First-principles data

At the DFT-PBEsol level, tetragonal RuRh₃ (space group I4/mmm) shows an elastic constant C13 of 213.5 GPa, an elastic constant C33 of 500.4 GPa, an elastic constant C44 of 233.1 GPa, a Drude plasma energy (mean over directions) of 8.711 eV, a Drude plasma energy (in the basal plane) of 8.930 eV and a Drude plasma energy (along c) of 8.256 eV.